Si(111):H with one H per top Si, etch step (*Si)3SiH + CF2(g) → (*Si)2SiH-CF2-*Si (CF2 inserting into the Si-Si back bond), surface area of 1.15 nm² per cell by ωB97M-V//r2SCAN+rVV10 with a CCSD(T) cluster correction (remark: r2SCAN+rVV10 missed its lab check on barriers) -> ΔE‡ relative to the adsorbed state 1.01 eV, TS energy relative to separated reactants 0.89 eV, transition-state energy relative to the final state, E$_{TS}$ − E$_{FS}$ 1.89 eV, effective activation energy E$_{a}$,eff (largest uphill climb from any state to a later one) 1.01 eV
4H-SiC(0001) surface with each topmost Si atom capped by one OH, etch step (*C)3Si(OH) + HF(g) → (*C)2SiF(OH) + *CH (HF breaking the Si-C back bond), simulation cell of 0.98 nm² by r2SCAN+rVV10 (remark: this method missed its lab check on barriers; on the hexagonally stacked one of this polytype's two terraces) -> intrinsic activation barrier (referenced to the adsorbed reactants) 3.46 eV, barrier height relative to the separated reactants 2.92 eV, back-reaction barrier 1.59 eV
bare TiN(100) slab, reaction SiMe3(NEt2) → C7H18NSi* + H* (by C-H scission, on the surface's metal atoms; SiMe3(NEt2) = (diethylamino)trimethylsilane), A = 1.16 nm² per cell by optB88-vdW//r2SCAN+rVV10 (remark: r2SCAN+rVV10 missed its lab check on barriers) -> ΔE‡ (from the adsorbed state) 1.81 eV, TS energy relative to separated reactants 0.81 eV
amorphous Si3N4 with 4.3 NH2 and 4.3 NH per nm², etch step (*N)2SiF2 + HF(g) + NH3(g) → (*N)SiF3 + *NH + NH3(g) (HF breaking the Si-N back bond, with NH3 as the proton's relay; once the site has reacted with 1 HF), at the Si that starts bonded to F at 1.59, F at 1.61, N at 1.73 and N at 1.75 Å, whose 1.75 Å bond breaks, 1.16 nm² cell by rev-vdW-DF2//r2SCAN+rVV10 (remark: r2SCAN+rVV10 missed its lab check on barriers; a lower path may exist; its edge-sharing tetrahedra may be unusually reactive; one patch of a glass that a learned potential made; one site of one small amorphous model; the surface is metastable, as it has a lower form) -> intrinsic activation barrier (referenced to the adsorbed reactants) 1.24 eV, barrier height relative to the separated reactants 0.03 eV, E$_{a}$,rev (from adsorbed products) 1.72 eV
alpha-cristobalite SiO$_{2}$ (101) surface, single silanol coverage 4.9 /nm², reaction O-SiMe3* + HfCl4 → O-HfCl3* + SiMe3Cl (inhibitor's displacement; following O-H* + SiMe3(NMe2) → O-SiMe3* + HNMe2; the grafted Si is bonded to one O of the surface), A = 1.63 nm² per surface cell by ωB97M-V//r2SCAN+rVV10 (remark: not checked against measurements) -> transition-state energy relative to the adsorbed state 1.87 eV, transition state energy with respect to the isolated reactants 0.70 eV, E$_{a}$,rev (from adsorbed products) 1.48 eV, E$_{a}$,overall incl. desorption (largest energy increase from any state to a later one) 1.87 eV
α-phase Al$_{2}$O$_{3}$(0001) surface after hydroxylation, with an areal density of bridging OH of 15.3 nm⁻², reaction Ru(chd)(CO)3 → Ru(chd)(CO)2* + CO (neutral ligand's displacement; chd = 1,3-cyclohexadiene), A = 1.37 nm² per surface cell by ωB97M-V//r2SCAN+rVV10 (remark: not checked against measurements; a higher saddle may lie on the way; a lower path may exist; the saddle may be that of another motion) -> transition-state energy relative to the adsorbed state 1.94 eV, transition state energy with respect to the isolated reactants 1.14 eV, E$_{a}$,rev (from adsorbed products) 0.23 eV, E$_{a}$,overall incl. desorption (largest energy increase from any state to a later one) 1.96 eV
six-coordinate site of α-AlF$_{3}$(01$\bar{1}$2), ligand transfer F* + CCl4 → Cl* + CFCl3, which hands Cl to a top Al atom (originally bonded to 6 F), surface area of 1.92 nm² per cell by RPBE//r2SCAN+rVV10 (remark: r2SCAN+rVV10 missed its lab check on barriers; a higher saddle may lie on the way; the barrier may be largely the molecule's release from another site; the saddle may be that of another motion) -> ΔE‡ relative to the adsorbed state 0.60 eV, TS energy relative to separated reactants 0.99 eV, barrier for the reverse step, starting from an intermediate 0.57 eV, E$_{a}$,overall (largest rise from any state to a later one, incl. desorption) 0.99 eV
amorphous HfO$_{2}$ surface with an OH density of 6.7 nm⁻², reaction HfI4 → HfI3* + I*, A = 1.19 nm² per cell by r2SCAN+rVV10 (remark: this method missed its lab check on barriers; one patch of a glass that a learned potential made) -> ΔE‡ (from the adsorbed state) 0.67 eV, TS energy relative to separated reactants -2.25 eV
amorphous MgAl2O4, reaction Mg-O + H2O → Mg-OH + H-O of one molecule with one Mg-O bond, at one 2.08 Å bond picked as typical, with the attacked Mg bonded to 5 O, and the leaving O to 1 Al and 3 Mg at angles of 89°, 109° and 128° to the bond by rev-vdW-DF2 on r2SCAN+rVV10 geometries (remark: barely checked against measurements; a learned potential made the glass; other bonds change too; probably about 0.2 eV too low, to judge by coupled cluster on molecules; the search is unsure in glasses with a metal; includes the molecule's move from another atom, where it may react more easily) -> transition-state energy above the molecule's lowest state beside the bond 0.89 eV
bare Mo(110), reaction SiH2(NEt2)2 → C8H21N2Si* + H* (by C-H scission; SiH2(NEt2)2 = bis(diethylamino)silane), 1.12 nm² cell by RPBE//r2SCAN+rVV10 (remark: r2SCAN+rVV10 missed its lab check on barriers; crowded by its periodic images) -> ΔE‡ (from the adsorbed state) 0.70 eV
Si(001)-(2×1):Cl, reaction GeH2(g) + Cl* → GeH2Cl* (insertion in a surface bond) at a surface Ge atom next to Si, A = 2.36 nm² per surface cell by RPBE//r2SCAN+rVV10 (remark: not checked against measurements; a barrierless path may exist) -> transition-state energy relative to the adsorbed state 0.04 eV, transition state energy with respect to the isolated reactants 0.21 eV, reverse barrier height E$_{b}$,rev 1.44 eV, maximum uphill energy along the reaction pathway, from any state to any later one 0.21 eV
bare bixbyite In2O3(111), reaction MoO2Cl2 → MoO2Cl* + Cl* (dissociative adsorption), A = 1.78 nm² per surface cell by r2SCAN+rVV10 (remark: this method missed its lab check on barriers; no saddle was found; the barrier from the intact adsorbed state is unknown) -> E$_{a}$ from the start of the path 0.00 eV